First-principles data

Calculations on CaLa2CrO6 (space group R-3) with DFT-PBE yield a calculated band gap of 0.00 eV. Calculations on PbSnO2Se (space group P4/mmm) with PW91 (remark: doubtful) yield a density of states within about 0.2 eV of the Fermi level of 0.119 states/eV per atom. With DFT-PBE, we obtain for TaNiSi (space group F-43m) (remark: doubtful: it includes the strain energy of another functional's geometry) an energy of formation of -0.33 eV/atom. With DFT-r2SCAN, we obtain for Y3GaC (space group Pm-3m) an energy of formation of -0.66 eV/atom.